First-principles data

[r2SCAN+rVV10] amorphous SiO2 with 4.1 OH per nm², gain peak (mostly the antisymmetric C-H stretch of CH3 bonded to O) in the infrared difference spectrum (after less before, reacting groups only, field normal to the surface, 20 cm-1 line width) of the step O-H* + SiMe3(OMe) → O-SiMe2(OMe)* + CH4, 1.5 nm² cell (remark: such values missed their lab check in r2SCAN+rVV10; one small patch, and a learned potential made the glass; the product may have lower forms): harmonic wavenumber = 3094 cm-1
[r2SCAN+rVV10] pristine Co(0001), band of the antisymmetric Mo-F stretch of F bonded to two Co and Mo (mixed with the symmetric Co-F stretch of F bonded to two Co and Mo; one mode per cell) at the reacting site after the step MoF6 → MoF5* + F*, 0.8 nm² per periodic cell (remark: the product may have lower forms): mean length of the stretching bonds = 2.140 Å, Cartesian force constant between the bond's two atoms (along the bond) = 4.0 eV/Å², share of the named motion in the band = 52 %
[CCSD(T)//ωB97X-D3(BJ)] gas-phase abstraction pathway from B(CH₃)₃ + NH₂ to B(CH₂)(CH₃)₂ + NH₃: reaction enthalpy at 298 K = -46.3 kJ/mol
[RPBE//r2SCAN+rVV10] H-terminated Si(100)-(2×1), one H per dimer atom, etch step Cl(g) → Cl (on its neighbour Si), with the surface's Si-Si parted (the first reaction of Cl• near the Si-Si back bond of (*Si)2(*SiH)SiCl), 1.18 nm² slab cell (remark: r2SCAN+rVV10 missed its lab check on barriers; a barrierless path may exist; another bond may react more easily; its electronic state is in doubt; semilocal DFT tends to lower or remove radicals' barriers; the etchant has already bound at the start; the path was followed in a higher electronic state; the saddle covers only part of the step; the saddle may be that of another motion): reverse barrier = 0.12 eV
[r2SCAN+rVV10//rev-vdW-DF2] N₂O(ads) → NO(ads) + N(ads) on Mo(110) at a CO precoverage of 10.7 nm⁻², slab cell with a surface area of 1.12 nm² (remark: the same calculation in rev-vdW-DF2 missed its lab check on clean surfaces' barriers; the barrier may be too high, as the path starts above the reactants' lowest state; any barrier to entering the layer is left out): energy of the transition state relative to the gas-phase reactant = -0.86 eV
[r2SCAN on HSE06 geometries] HfZrO4 (Pc), La on Zr's site next to La on Zr's site, polar orthorhombic phase, Hf and Zr in alternate (001) planes, charge -1, spin 1/2, about C1 symmetry, nucleus: O with 1 O at 2.06 Å, 2 Hf at 2.17 to 2.36 Å and 2 Zr at 2.23 to 2.27 Å, 2.06 Å from the atom with the most spin (remark: this charge is never the stable one; in a test radical the isotropic part was over 25% off the all-electron value): isotropic ¹⁷O hyperfine coupling a = -91.3 MHz, axial ¹⁷O hyperfine coupling b (A∥ = a + 2b) = -63.0 MHz
[DFT-r2SCAN] InSb:Si (F-43m, N_Si = 2.3×10²⁰ cm⁻³, 1.56% of In sites), ordered neutral dopants, r2SCAN+rVV10 lattice parameters of the pristine host, spin-orbit coupling neglected (remark: not checked against measurements): dopant scattering potential for electrons (rms matrix element times cell volume, between states 0.83 Å⁻¹ apart and 0.75 eV from the band edge) = 320 eV Å³
[RPBE//rev-vdW-DF2] Cu(dmap)2* to Cu(CH₃N(CH₃)CH₂C(CH₃)O)(dmap)* + H* step on Al-terminated θ-CuAl₂(001) at a C₂H₅ precoverage of 5.5 per nm², 1.83 nm² cell, dmap: 1-dimethylamino-2-propoxide (remark: the surface itself rearranges; the layer rearranges into a higher form than its reference, and a lower one may exist): energy of the transition state relative to the gas-phase reactant = 5.23 eV
[rev-vdW-DF2] SiH₃CH₃ on Ni-terminated δ-Ni₂Si(100) (b < a < c setting) with 13.4 Si nm⁻² preadsorbed, slab cell with a surface area of 1.05 nm² (remark: this method missed its lab check on clean surfaces): adsorption energy (negative if bound) = -0.39 eV
[binary-encounter-Bethe (BEB) theory on G0W0 levels//ωB97X-D3(BJ)] gaseous MoO2F, name: fluorodioxomolybdenum (remark: not checked against measurements): total electron-impact ionization cross section at 10 eV = 0.00714 Å², total electron-impact ionization cross section at 12 eV = 0.116 Å², total electron-impact ionization cross section at 15 eV = 0.628 Å², total electron-impact ionization cross section at 20 eV = 2.29 Å², total electron-impact ionization cross section at 30 eV = 4.83 Å², total electron-impact ionization cross section at 50 eV = 7.29 Å²
[DFT-r2SCAN] amorphous In-Ga oxide (In:Ga = 1:2), O atom (bonded to 1 In and 2 Ga; 3.25 Å from the defect) at an O vacancy holding one H (charge +1; as H on metal; the missing O was bonded to 3 In and 1 Ga; nearest metals Ga at 1.9 Å, In at 2.1 Å, In at 2.3 Å, In at 2.7 Å and In at 3.6 Å) (remark: not checked against measurements; a learned potential made the glass; without the cell's charged background, about 0.2 eV higher per unit of positive charge; with the core hole its sign may differ): initial-state O 1s binding-energy shift (relative to its element's mean in the defect-free film) = -0.07 eV, initial-state O 1s binding-energy shift (relative to the same atom without the defect) = 0.10 eV
[r2SCAN ΔSCF on r2SCAN+rVV10 geometries] bare Al(111) surface, C atom (in C2H6N; bonded to 3 H and N; one of 2 alike) of reacted Sn(NMe2)4 (split into C6H18N3Sn (on Al) and C2H6N (on Al)), areal coverage of 0.91 per square nanometer (remark: its lab check passed, but had no case like this; other products may be lower): core-level C 1s binding energy (from the Fermi level, calibrated to one measured line) = 285.44 eV
[DFT-HSE06] hexagonal lanthanum sesquioxide (No. 164), substitutional N impurity at the O site paired with a substitutional N impurity at the O site, charge +3, spin 1/2, on the O site with 4 La at a mean 2.39 Å and the O site with 4 La at a mean 2.39 Å, about Ci symmetry, nucleus: La with 6 O at 2.34 to 2.71 Å and 1 N at 2.98 Å, 2.98 Å from the atom with the most spin, mean of 2 alike: net spin on the atom (in its Voronoi cell) = 0.000 electrons
[DFT-r2SCAN] amorphous indium-gallium oxide (1:5 In:Ga), Ga atom (neighbours O at 1.83, 1.83 and 1.88 Å; H at 1.52 Å; nearest metal Ga at 2.78 Å; 1.52 Å from the defect) at interstitial H (charge -1; as H on metal; nearest metals Ga at 1.5 Å, In at 2.3 Å, Ga at 2.3 Å, Ga at 3.5 Å and Ga at 3.5 Å) (remark: such values missed their lab check; a learned potential made the glass; usually not the lowest form at this charge; includes a lasting rearrangement of the glass; the sign means little, as η is near 1): quadrupole coupling C_Q of ⁷¹Ga = -26.0 MHz, field-gradient asymmetry η = 0.92
[HSE06 on r2SCAN geometries] amorphous gallium-zinc oxide (1:1 Ga:Zn), O atom (bonded to 1 Ga and 3 Zn; 3.48 Å from the defect) at an O vacancy (charge 0; the missing O was bonded to 2 Ga and 1 Zn; nearest metals Ga at 1.2 Å, Ga at 1.6 Å, Zn at 2.1 Å, Zn at 2.8 Å and Ga at 3.2 Å) (remark: such values missed their lab check; a learned potential made the glass): quadrupole coupling C_Q of ¹⁷O = 3.53 MHz
[r2SCAN on r2SCAN+rVV10 geometries] amorphous TiSi2O6, reaction Si-O + NH3 → Si-NH2 + H-O of one molecule with one Si-O bond, at one 1.66 Å bond picked for a low transition state, with the attacked Si bonded to 4 O, and the leaving O to 1 Si and 1 Ti at an angle of 142° to the bond (remark: barely checked against measurements; a learned potential made the glass; other bonds change too; probably about 0.2 eV too low, to judge by coupled cluster on molecules; the search is unsure in glasses with a metal; the highest of 2 saddles; next to no barrier is left with zero-point energy): activation barrier (from the molecule's lowest state beside the bond) = 0.03 eV
[DFT-r2SCAN] CuZn (No. 221), under [111] uniaxial tensile stress (remark: past the first instability in r2SCAN): shortest Cu-Zn distance (among the unstrained crystal's neighbours, at the highest stress) = 2.5 Å, longest Cu-Zn distance (among the unstrained crystal's neighbours, at the highest stress) = 2.97 Å, shortest Cu-Cu distance (among the unstrained crystal's neighbours, at the highest stress) = 3.03 Å, longest Cu-Cu distance (among the unstrained crystal's neighbours, at the highest stress) = 3.03 Å, shortest Zn-Zn distance (among the unstrained crystal's neighbours, at the highest stress) = 3.03 Å, longest Zn-Zn distance (among the unstrained crystal's neighbours, at the highest stress) = 3.03 Å
[DFT-r2SCAN] m-zirconium(IV) oxide, substitutional Se impurity at the O site, oxygen site having 3 zirconium neighbours, mean distance 2.09 Å, excess of spin-up over spin-down worth 1 μB at charge +3 and 0 μB at charge +2 (remark: it has rearranged away from the named sites; one charge is never the lowest (negative U); the host also self-traps holes; such energies were too low in their lab check): vertical photoionization energy (hole release from charge +3) = 1.64 eV
[PBEsol on r2SCAN geometries] tantalum(III) nitride (TaN) (No. 187), vacancy-mediated migration of Sc, substitutional on the Ta site, paired with V_Ta (remark: not checked against measurements; activation energies built on it missed their lab check): migration barrier (within the (001) plane) = 3.85 eV, upper bound on the migration barrier (in all three dimensions) = 4.15 eV, top of the highest hop in which the guest moves (above the lowest guest-vacancy pair) = 2.08 eV
[harmonic transition-state theory on rev-vdW-DF2] CH₃CH₂I(ads) → CH₂CH₂I(ads) + H(ads) on Ir(111) at a PF₃ precoverage of 2.9 nm⁻², slab cell with a surface area of 1.03 nm² (remark: this method missed its lab check on clean surfaces' barriers): log10 of the forward rate constant in s⁻¹ (200 °C) = 1.9, log10 of the forward rate constant in s⁻¹ (300 °C) = 3.7, log10 of the forward rate constant in s⁻¹ (400 °C) = 4.9, log10 of the backward rate constant in s⁻¹ (300 °C, per site at unit coverages) = 4.5
[r2SCAN ΔSCF] cuprite red copper oxide, substitutional Zn impurity at the Cu site paired with interstitial H, charge 0, atom: Zn with 1 H at 1.62 Å and 2 O at 1.91 to 1.95 Å, part of the defect (remark: such values missed their lab check, which had only other elements; less sure, as charge may have moved towards the hole): core-level Zn 2p binding-energy shift (relative to Zn on Cu's site at charge +1) = -1.08 eV, final-state (screening) part of the Zn 2p shift (relative to Zn on Cu's site at charge +1) = 0.23 eV
[DFT-r2SCAN] alpha-Al2O3 (R-3c), La on Al's site next to a vacancy of O, net spin 1 μB at charge +1 and 0 μB at charge 0 (remark: such values missed their lab check): emission width at 0 K (electron capture at charge +1) = 0.68 eV, emission width at 0 K (hole capture at charge 0) = 0.70 eV
[r2SCAN+rVV10] monoclinic-phase HfO₂ (P21/c) with 6.25% of anion sites occupied by S, Hf₃₂O₆₀S₄ supercell, zero stress (remark: not checked against measurements): energy relative to the polar Pca21 phase = -65.6 meV per formula unit
[harmonic transition-state theory on r2SCAN+rVV10//rev-vdW-DF2] reaction Al(C2H5)2(EtCp)* → Al(C2H5)2* + (EtCp)* on Al-terminated Ni2Al3(10-11) (remark: the same calculation in rev-vdW-DF2 missed its lab check on barriers): log10 of the backward rate constant in s⁻¹ (300 °C, per site at unit coverages) = 8.0, log10 of the reaction probability per collision from the gas (300 °C) = 0.0
[r2SCAN+rVV10] CuCl (110), top Cu atom (originally bonded to 3 Cl) carrying 2 NH3, 1.60 nm² slab cell (remark: a state is an ion pair, not a neutral adsorbed molecule; the whole slab distorted, so it may not be the real surface): Bader charge of the Cu atom = 0.57 e, total Bader charge of the ligands = 0.29 e, outward displacement of the Cu atom = 1.88 Å, number of the Cu atom's remaining bonds to the surface = 0
[DFT-r2SCAN] amorphous gallium-zinc oxide (1:5 Ga:Zn), O atom (bonded to 1 Ga and 2 Zn; 2.82 Å from the defect) at an O vacancy with one H 2.3 Å away (charge -1; as H on metal; the missing O was bonded to 2 Ga and 1 Zn; the metals nearest to the vacant site are Ga at 1.6 Å, Ga at 1.8 Å, Zn at 2.5 Å, Zn at 2.9 Å and Zn at 3.3 Å) (remark: such values missed their lab check; a learned potential made the glass; metals trap two of the electrons, and in HSE06 such forms are almost never as stable as charge +1): quadrupole coupling C_Q of ¹⁷O = 4.77 MHz, field-gradient asymmetry η = 0.66
[r2SCAN on r2SCAN+rVV10 geometries] amorphous phase of Hf₂Si₂O₅N₂, one Ar atom, diffusion bottleneck in a single cell, its center 1.04 Å from the closest atom of the guest-free glass, closest contact d(Ar–O) = 2.51 Å (remark: not checked against measurements; a learned potential made the glass; bonds of the glass change; what the saddle joins is unconfirmed; the top is approximate, as no saddle converged): barrier to permeation (highest point of the easiest path through the glass, relative to the free gas) = 4.84 eV, barrier to diffusion (highest point of the easiest path through the glass, relative to the lowest site) = 4.91 eV
[HSE06 ΔSCF on r2SCAN+rVV10 geometries] bare Ge(100), with buckled dimers (p(2×2)), O atom (in C5O5W; bonded to C; 5.1 Å above the adsorbate-free surface's top heavy atom) of reacted W(CO)6 (split into C5O5W (on Ge) and CO (on Ge)), coverage 0.78 per nm² (remark: its lab check passed, but had no case like this; other products may be lower; less sure, as electrons probably drifted into a level that the hole pulls down): core-level O 1s binding energy (from the vacuum level of the adsorbate-free surface, calibrated to one measured line) = 537.15 eV
[DFT-PBEsol] wurtzite AlN with Mg on 12.5% of the cation sites and compensating vacancies on 4.17% of the N sites, stress-free, one quasi-random Al42Mg6N46 cell, uniform polarization reversal through the layered hexagonal structure (remark: not checked against measurements): switching barrier = 125.0 meV per formula unit, energy of the reversed state relative to the start, with the dopants left in place = 11.4 meV per formula unit
[r2SCAN+rVV10] clean MgO(100) surface with an adsorbed Mg_3 cluster, lowest-lying isomer found, unreacted with the support (remark: this method missed its lab check): binding energy per atom against isolated adatoms (positive if bound) = 0.15 eV, energy to detach one atom as an isolated adatom = 0.38 eV, energy per atom relative to the bulk metal = 1.12 eV, binding energy per atom against free atoms (positive if bound) = 0.70 eV
[harmonic transition-state theory on RPBE//rev-vdW-DF2] CHC(O)O(a) → CC(O)O(a) + H(a) on the Rh(100) facet: log10 of the forward rate constant in s⁻¹ (200 °C) = 7.7, log10 of the forward rate constant in s⁻¹ (300 °C) = 8.7, log10 of the forward rate constant in s⁻¹ (400 °C) = 9.4, log10 of the backward rate constant in s⁻¹ (300 °C, per site at unit coverages) = 6.8
[r2SCAN+rVV10//rev-vdW-DF2] Br elimination from adsorbed SiBrI₃ to adsorbed SiI₃ on Si-terminated ZrSi₂(021) (lattice axes c < a < b) (remark: the same calculation in rev-vdW-DF2 missed its lab check; an adsorbed state has a lower form, perhaps behind a barrier; the surface itself rearranges; only an estimate, as no saddle converged): activation barrier from the adsorbed reactant = 0.15 eV